First-principles data

crystal; case; method; remark; SAM thickness (uncoated surface's top atom to molecules' top atom, H atoms excluded) [angstrom]
bare TiN(100) surface; ordered monolayer of the carboxylic acid C5H10O2 (R-COOH → RCOO* + ½ H2, R = butyl), 4.48 molecules/nm², 2 per cell; rev-vdW-DF2; this kind of calculation missed its lab check; 6.7
clean Cu(111); ordered monolayer of the carboxylic acid C13H26O2 (R-COOH → RCOO* + ½ H2, R = dodecyl), 4.55 molecules/nm², 1 per cell; rev-vdW-DF2; this kind of calculation missed its lab check; 15.1
bare monoclinic HfO2(-111); ordered monolayer of the amine C12H27N (R-NH2 → RNH2*, R = dodecyl), 4.58 molecules per nm², 2 per cell; rev-vdW-DF2; this kind of calculation missed its lab check; 12.7
β-Si3N4(0001) with 6.0 OH and 6.0 NH per nm²; ordered monolayer of the aminosilane C16H21NSi (O-H* + R-SiMe2(NMe2) → O-SiMe2R* + HNMe2, R = biphenyl-4-yl), 2 molecules per nm², 1 per cell; rev-vdW-DF2; this kind of calculation missed its lab check; 6.6
clean Ru(0001); ordered monolayer of the thiol C6H6S (R-SH → RS* + ½ H2, R = phenyl), 3.97 molecules/nm², 2 per cell; rev-vdW-DF2; this kind of calculation missed its lab check; 6.2
α-cristobalite SiO2(101) with 4.9 single silanols per nm²; ordered monolayer of the aminosilane C16H37NSi (O-H* + R-SiMe2(NMe2) → O-SiMe2R* + HNMe2, R = dodecyl), 2.45 molecules per nm², 2 per cell; rev-vdW-DF2; this kind of calculation missed its lab check; 9.4
clean monoclinic ZrO2(-111); ordered monolayer of the phosphonic acid C11H25O3P (R-PO(OH)2 → RPO3H* + H*, R = undecyl, H* on a surface anion), 4.51 molecules/nm², 2 per cell; rev-vdW-DF2; "this kind of calculation missed its lab check; a proton has passed between the heads, so the equation gives their average form"; 13.3
clean monoclinic WO3(001); ordered monolayer of the phosphonic acid C18H39O3P (R-PO(OH)2 → RPO3H* + H*, R = octadecyl, H* on a surface anion), 1.84 molecules/nm², 1 per cell; rev-vdW-DF2; "this kind of calculation missed its lab check; protons moved, so the layer isn't quite the equation's product"; 9.3
pristine anatase TiO2(101); ordered monolayer of the thiol C12H26S (R-SH → RS* + H*, R = dodecyl, H* on a surface anion), 5.17 molecules/nm², 2 per cell; rev-vdW-DF2; "this kind of calculation missed its lab check; protons moved, so the layer isn't quite the equation's product"; 15.0
clean Mo(110); ordered monolayer of the alkyne C20H38 (R-C≡CH → RCC* + ½ H2, R = octadecyl), 4.77 molecules/nm², 1 per cell; rev-vdW-DF2; this kind of calculation missed its lab check; 21.1
Ge(100)-(2×1):H with one H per dimer Ge; ordered monolayer of the alkyne C6H10 (Ge-H* + R-C≡CH → Ge-CH=CHR*, R = butyl), 3.13 molecules/nm², 1 per cell; rev-vdW-DF2; this kind of calculation missed its lab check; 5.0
Al2O3(0001) (α phase, clean surface); ordered monolayer of the carboxylic acid C13H10O2 (R-COOH → RCOO* + H*, R = biphenyl-4-yl, H* on a surface anion), 2.56 molecules/nm², 1 per cell; rev-vdW-DF2; this kind of calculation missed its lab check; 8.4
clean Co(0001); ordered monolayer of the carboxylic acid C12H24O2 (R-COOH → RCOO* + ½ H2, R = undecyl), 4.76 molecules/nm², 1 per cell; rev-vdW-DF2; this kind of calculation missed its lab check; 14.8
bare Ta(110); ordered monolayer of the thiol C2H6S (R-SH → RS* + ½ H2, R = ethyl), 5.21 molecules per nm², 2 per cell; rev-vdW-DF2; this kind of calculation missed its lab check; 3.9
clean W(110); ordered monolayer of the phosphonic acid C12H27O3P (R-PO(OH)2 → RPO3H* + ½ H2, R = dodecyl), 4.72 molecules/nm², 1 per cell; rev-vdW-DF2; this kind of calculation missed its lab check; 15.9
bare Cu2O(111) surface; ordered monolayer of the alcohol C12H26O (R-OH → RO* + H*, R = dodecyl, H* on a surface anion), 3.23 molecules/nm², 1 per cell; rev-vdW-DF2; "this kind of calculation missed its lab check; a non-stoichiometric surface may be more stable; protons moved, so the layer isn't quite the equation's product; includes a rearrangement of the surface"; 10.4